Computed values

Ti3IrO (Cmcm) by HSE12+SOC => near-Fermi-level density of states (DOS, window half-width ≈ 0.4 eV) 0.402 states/eV per atom
Hf3TiN4 (P4/mmm), neutral Hf vacancy (site 2 of 2), 32-atom cell by SG4 => near-Fermi-level density of states (DOS, window half-width ≈ 0.4 eV) 0.345 states/eV per atom